DFT results

hexagonal AlIn2B3N6 (P-6, no. 174) | HSEsol | calculated smallest direct gap 3.130 eV
alpha-LiH2N, at 6 GPa | DFT-PBEsol | calculated smallest direct gap 4.048 eV
tetragonal NbOCl3 (P42/mnm, no. 136), at 1.5 GPa | HSE06@PBE | calculated smallest direct gap 4.087 eV
rhombohedral SnPbCSe (R3m, no. 160), at 2 GPa | hybrid DFT (HSE06) | calculated smallest direct gap 1.348 eV